Compound	System	Method	Remark	C 1s XPS peak shift in binding energy, referenced to C with bonds to 2 H, N and C in Hf(NEtMe)4 vapour [eV]
(101) surface of α-cristobalite SiO2 with a single-silanol density of 4.9 nm⁻²	C atom (in C6H17HfN2S; bonded to 2 H, N and C; one of 2 alike) of the adsorbed product of the step O-Hf(NEtMe)3* + H2S → O-Hf(NEtMe)2(SH)* + HNEtMe (earlier: Hf(NEtMe)4 binds at O-H and loses NEtMe as HNEtMe), surface coverage 0.61 nm⁻²	HSE06 ΔSCF on r2SCAN+rVV10 geometries	not checked against measurements; the product may have lower forms	-0.27